Computed values

Co2Ru2MoNb (P-3m1), superlattice period 2 + 2; MACE-MPA-0 (machine-learned potential); incompressibility 269 GPa
Cu2Al2Rh (P4/m), superlattice period 1 + 1; MACE-MPA-0 (machine-learned potential) (remark: doubtful: it relaxed to a cell whose proportions differ from the given one's by over 8%); incompressibility 153 GPa